First-principles data

| crystal | space group | case | functional | remark | result |
|---|---|---|---|---|---|
| m-HfO2 | - | copper–strontium defect pair (Cu(i)–Sr(Hf)), charge +2, spin 1/2, about C1 symmetry, nucleus: Sr with 7 O at 2.28 to 2.53 Å, part of the defect, 2.37 Å from the atom with the most spin | HSE06 hybrid DFT | - | ⁸⁷Sr quadrupole coupling e²Qq/h -85.3 MHz; nuclear quadrupole coupling asymmetry η 0.83; local spin population from Voronoi analysis 0.019 electrons; integrated s spin density inside the atomic PAW sphere 0.007 electrons; atomic p spin population ρp (PAW sphere) 0.011 electrons; atomic d spin population ρd (PAW sphere) 0.011 electrons |
| tetragonal TiSrO3 | I4/mcm, No. 140 | silver substituting for titanium (Ag(Ti)), charge -1, spin 1, about C1 symmetry, nucleus: Sr with 12 O at 2.60 to 2.98 Å, 3.37 Å from the atom with the most spin, mean of 4 alike | HSE06 hybrid DFT | some of the distortion may be the host's own | ⁸⁷Sr quadrupole coupling e²Qq/h -8.22 MHz; nuclear quadrupole coupling asymmetry η 0.67; local spin population from Voronoi analysis -0.002 electrons; integrated s spin density inside the atomic PAW sphere -0.001 electrons; atomic d spin population ρd (PAW sphere) -0.001 electrons |
| ZrHfO4 | Pc, No. 7 | tantalum–strontium defect pair (Ta(Hf)–Sr(Hf)), polar orthorhombic phase, Hf and Zr in alternate (001) planes, charge -2, spin 1/2, about C1 symmetry, nucleus: Sr with 8 O at 2.26 to 3.08 Å, part of the defect, 3.52 Å from the atom with the most spin | r2SCAN on HSE06 geometries | the sign means little, as η is near 1 | ⁸⁷Sr quadrupole coupling e²Qq/h -46.6 MHz |